| compound | symmetry | system | method | remark | result | experiment |
|---|---|---|---|---|---|---|
| beryllium cadmium selenide (Be$_3$CdSe$_4$) | P$\bar{4}$3m, no. 215 | - | PBEsol | - | mean κ$_{lat}$ (T = 300 K) 14.30 W/(m K); isotropic average of the lattice thermal conductivity tensor at room temperature in the absence of isotopic disorder 15.44 W/(m K) | - |
| Zn3CdS4 | P63mc | - | PBEsol | - | mean κ$_{lat}$ (T = 300 K) 15.16 W/(m K); κ$_L$ perpendicular to c at room temperature 14.68 W/(m K); lattice contribution to the c-axis thermal conductivity at room temperature 16.13 W/(m K); isotropic average of the lattice thermal conductivity tensor at room temperature in the absence of isotopic disorder 16.07 W/(m K) | - |
| InGaAlN3 | P3m1 | at 10 GPa | PET-MAD-S 1.6+D3(BJ) (machine-learned potential) | - | mean κ$_{lat}$ (T = 300 K) 80.91 W/(m K); κ$_L$ perpendicular to c at room temperature 97.15 W/(m K); lattice contribution to the c-axis thermal conductivity at room temperature 48.42 W/(m K); isotropic average of the lattice thermal conductivity tensor at room temperature in the absence of isotopic disorder 83.90 W/(m K) | - |
| ordered Ge$_{0.5}$Si$_{0.5}$O$_2$ | Cmmm, no. 65 | - | PET-OMAD-S (machine-learned potential) | - | mean κ$_{lat}$ (T = 300 K) 50.29 W/(m K); isotropic average of the lattice thermal conductivity tensor at room temperature in the absence of isotopic disorder 52.67 W/(m K) | - |
| ordered InP$_{0.4}$Sb$_{0.6}$ | R3m, no. 160 | - | r2SCAN | doubtful | mean κ$_{lat}$ (T = 300 K) 9.885 W/(m K); lattice contribution to the c-axis thermal conductivity at room temperature 8.137 W/(m K); isotropic average of the lattice thermal conductivity tensor at room temperature in the absence of isotopic disorder 9.930 W/(m K) | - |
| anatase (TiO$_2$) | - | - | PBEsol | - | mean κ$_{lat}$ (T = 300 K) 9.997 W/(m K); isotropic average of the lattice thermal conductivity tensor at room temperature in the absence of isotopic disorder 10.03 W/(m K) | TiO2 (anatase, I41/amd): thermal conductivity 5.7 W/(m K) (300 nm polycrystalline sputtered film, through-thickness, electrical conductivity below 3 S/m, pulsed light heating thermoreflectance) |
| ordered GaAs$_{0.4}$Sb$_{0.6}$ | Imm2, no. 44 | - | PET-OMAD-S (machine-learned potential) | - | mean κ$_{lat}$ (T = 300 K) 15.81 W/(m K); isotropic average of the lattice thermal conductivity tensor at room temperature in the absence of isotopic disorder 16.03 W/(m K) | - |
| InAl$_2$P$_2$Sb | I$\bar{4}$m2, no. 119 | - | PET-OMat-S (machine-learned potential) | doubtful | mean κ$_{lat}$ (T = 300 K) 23.16 W/(m K); κ$_L$ perpendicular to c at room temperature 26.84 W/(m K); isotropic average of the lattice thermal conductivity tensor at room temperature in the absence of isotopic disorder 23.42 W/(m K) | - |
| cadmium mercury zinc sulfide (CdHg$_2$Zn$_2$S$_5$) | R3m, no. 160 | - | r2SCAN | doubtful: two programs disagree under PBEsol | mean κ$_{lat}$ (T = 300 K) 1.474 W/(m K); lattice contribution to the c-axis thermal conductivity at room temperature 0.631 W/(m K); isotropic average of the lattice thermal conductivity tensor at room temperature in the absence of isotopic disorder 1.496 W/(m K) | - |
| Al3B2As5 | R3m | - | PET-MAD-S 1.6 (machine-learned potential) | - | mean κ$_{lat}$ (T = 300 K) 50.38 W/(m K); κ$_L$ perpendicular to c at room temperature 56.64 W/(m K); isotropic average of the lattice thermal conductivity tensor at room temperature in the absence of isotopic disorder 50.77 W/(m K) | - |
| Cd5MgSTe5 | P3m1 | - | r2SCAN | doubtful | mean κ$_{lat}$ (T = 300 K) 3.350 W/(m K); κ$_L$ perpendicular to c at room temperature 3.755 W/(m K); isotropic average of the lattice thermal conductivity tensor at room temperature in the absence of isotopic disorder 3.390 W/(m K) | - |
| wurtzite MgTe | P6$_3$mc, no. 186 | - | r2SCAN | - | mean κ$_{lat}$ (T = 300 K) 16.52 W/(m K); κ$_L$ perpendicular to c at room temperature 15.61 W/(m K); lattice contribution to the c-axis thermal conductivity at room temperature 18.34 W/(m K); isotropic average of the lattice thermal conductivity tensor at room temperature in the absence of isotopic disorder 17.48 W/(m K) | - |
| GaTaO4 | Cmmm | +2% uniaxial strain along [100] | PET-MAD-S 1.6 (machine-learned potential) | - | mean κ$_{lat}$ (T = 300 K) 15.26 W/(m K); isotropic average of the lattice thermal conductivity tensor at room temperature in the absence of isotopic disorder 15.29 W/(m K) | - |
| indium aluminum nitride (InAl$_2$N$_3$) | P3m1, no. 156 | at 1.5 GPa | PET-OMAD-S (machine-learned potential) | - | mean κ$_{lat}$ (T = 300 K) 77.12 W/(m K); κ$_L$ perpendicular to c at room temperature 96.35 W/(m K); lattice contribution to the c-axis thermal conductivity at room temperature 38.67 W/(m K); isotropic average of the lattice thermal conductivity tensor at room temperature in the absence of isotopic disorder 77.56 W/(m K) | - |
| cadmium zinc sulfide (CdZn$_2$S$_3$) | P31m, no. 157 | - | PET-OMat-S (machine-learned potential) | - | mean κ$_{lat}$ (T = 300 K) 9.896 W/(m K); κ$_L$ perpendicular to c at room temperature 9.688 W/(m K); lattice contribution to the c-axis thermal conductivity at room temperature 10.31 W/(m K); isotropic average of the lattice thermal conductivity tensor at room temperature in the absence of isotopic disorder 10.29 W/(m K) | - |
| MgCd$_2$S$_2$Se | I$\bar{4}$m2, no. 119 | +2.4% biaxial strain in the (001) plane | PET-MAD-S 1.6 (machine-learned potential) | - | mean κ$_{lat}$ (T = 300 K) 7.546 W/(m K); κ$_L$ perpendicular to c at room temperature 8.465 W/(m K); isotropic average of the lattice thermal conductivity tensor at room temperature in the absence of isotopic disorder 7.746 W/(m K) | - |